First-principles data

According to r²SCAN, triclinic LiMgSn2Ta3WO16 (#1) has a Wulff area fraction of the main facet family of 20 %.

At the r²SCAN level, trigonal Ti20SnGeS36 (#156) shows a Wulff area fraction of the main facet family of 73 %, a particle flatness (Wulff model) of 6.13, a Wulff shape elongation of 1 and a nanoparticle formation energy (size 5 nm) of -1.437 eV atom⁻¹.

According to r²SCAN, triclinic CaN9 (calcium nitride) (#2) (remark: with most of the surface rearranged) has a Wulff area fraction of the main facet family of 44 % and a nanoparticle formation energy (size 5 nm) of -0.136 eV atom⁻¹.

According to r²SCAN, tetragonal Ni5InTe2 (nickel indium telluride) (#139) has a Wulff area fraction of the main facet family of 89 %, a particle flatness (Wulff model) of 15.02 and a Wulff shape elongation of 1.

According to r²SCAN, KTlBa5Nb8O26 (Cm) (remark: with most of the surface rearranged) has a Wulff area fraction of the main facet family of 81 %.

At the GGA-PBEsol level, monoclinic AgAl2O4 (silver aluminum oxide) (#11) shows a Wulff area fraction of the main facet family of 76 % and a Wulff shape elongation of 1.05.

At the r²SCAN level, rhombohedral CsScZr2N4 (cesium scandium zirconium nitride) (#166) shows a Wulff area fraction of the main facet family of 73 %, a Wulff shape elongation of 1, a sphericity of the equilibrium crystal shape of 0.51 and a nanoparticle formation energy (size 5 nm) of -1.524 eV atom⁻¹.

At the r²SCAN level, rhombohedral Sc5Ta2C6Br (#166) shows a Wulff area fraction of the main facet family of 69 %, a Wulff shape elongation of 1, a sphericity of the equilibrium crystal shape of 0.60 and a nanoparticle formation energy (size 5 nm) of -0.780 eV atom⁻¹.

According to r²SCAN, GeNb6O16 (Cc) has a Wulff area fraction of the main facet family of 47 %.

According to r²SCAN, monoclinic V5O9 (vanadium oxide) (#12) has a Wulff area fraction of the main facet family of 28 %, a Wulff shape elongation of 1.02 and a nanoparticle formation energy (size 5 nm) of -2.460 eV atom⁻¹.

According to r2SCAN+rVV10, monoclinic CsMgSc23Hf6Se32S16 (#10) has a Wulff area fraction of the main facet family of 80 %, a particle flatness (Wulff model) of 7.01, a Wulff shape elongation of 1.06 and a nanoparticle formation energy (size 5 nm) of -1.831 eV atom⁻¹.

At the r²SCAN level, LiHo3Se4 (I4/mmm) (remark: 100% if the elements aren't told apart) shows a Wulff area fraction of the main facet family of 67 %.